Calculated properties

compound; symmetry; case; theory; remark; result
high quartz (silicon(IV) oxide); -; under biaxial strain of +2.4% in the (0001) plane, other dimensions fixed; SevenNet-0 (machine-learned potential); -; "strain energy 13.73 meV atom⁻¹; average in-plane stress (σ_xx + σ_yy)/2 (tensile > 0) 6.346 GPa"
Cd6S3SeTe2; P3m1; +2% biaxial strain in the (11-20) plane; LDA; -; "strain energy 5.061 meV atom⁻¹; average in-plane stress (σ_xx + σ_yy)/2 (tensile > 0) 1.554 GPa"
In₄AlGaSb₆; #156; (0001) in-plane biaxial strain of -1.6%; PBE; doubtful; strain energy 4.937 meV atom⁻¹
WSSe; #187; (0001) in-plane biaxial strain of +2%; SevenNet-l3i5+D3(BJ) (machine-learned potential); -; "strain energy 11.34 meV atom⁻¹; average in-plane stress (σ_xx + σ_yy)/2 (tensile > 0) 4.834 GPa"
HfSn3S8; R-3m; -1.5% uniaxial strain along [1-100], other dimensions held; PET-OMat-S+D3(BJ) (machine-learned potential); -; "strain energy 1.301 meV atom⁻¹; axial stress under uniaxial loading (tensile positive) -1.244 GPa"
8H-zinc monosulfide; #186; uniaxial ε_[0001] = +4.5%, ε_⊥ = 0; PET-OMAD-S (machine-learned potential); -; "strain energy 16.30 meV atom⁻¹; axial stress under uniaxial loading (tensile positive) 5.886 GPa"
MgCdCl₄; -; free-standing 2D crystal, uniaxial strain ε_yy = +4%, y in-plane and ⊥ shortest lattice vector; LDA; -; "strain energy 6.293 meV atom⁻¹; 2D uniaxial stress σ (positive in tension) 1.251 N/m"
In₂Ga₂SSe₃; #156; (0001) in-plane biaxial strain of -3%; MACE-MPA-0+D3(BJ) (machine-learned potential); -; "strain energy 15.79 meV atom⁻¹; average in-plane stress (σ_xx + σ_yy)/2 (tensile > 0) -3.262 GPa"
GaAlO₃; #160; (0001) in-plane biaxial strain of +1%; MACE-MPA-0 (machine-learned potential); -; "strain energy 2.832 meV atom⁻¹; average in-plane stress (σ_xx + σ_yy)/2 (tensile > 0) 4.454 GPa"
GaAl3As4; Pm; +0.75% shear strain between [001] and [100]; GFN1-xTB (tight binding); -; "strain energy 0.088 meV atom⁻¹; τ 0.172 GPa"
Sn₃SeTe₂; #164; (0001) in-plane biaxial strain of +1.2%; PBEsol; -; "strain energy 1.778 meV atom⁻¹; average in-plane stress (σ_xx + σ_yy)/2 (tensile > 0) 0.803 GPa"
Ni₃Cu₂Al₅; #123; uniaxially strained by -1.5% along [110]; PET-OMat-S (machine-learned potential); -; "strain energy 1.320 meV atom⁻¹; axial stress under uniaxial loading (tensile positive) -2.252 GPa"
O1-NiO2; P-3m1; -0.75% biaxial strain in the (0001) plane; PET-OMAD-S+D3(BJ) (machine-learned potential); -; "strain energy 1.399 meV atom⁻¹; average in-plane stress (σ_xx + σ_yy)/2 (tensile > 0) -3.117 GPa"
WMoSi₄; #3; uniaxially strained by +4.5% along [100]; PET-OMat-S+D3(BJ) (machine-learned potential); -; "strain energy 26.83 meV atom⁻¹; axial stress under uniaxial loading (tensile positive) 13.70 GPa"
ZnAl; #166; (0001) in-plane biaxial strain of +2%; PBE+D3; doubtful; strain energy 5.487 meV atom⁻¹
Cr2Fe2C; P4/mmm; -2% uniaxial strain along [001]; PBE; doubtful; "strain energy 7.972 meV atom⁻¹; axial stress under uniaxial loading (tensile positive) -11.92 GPa"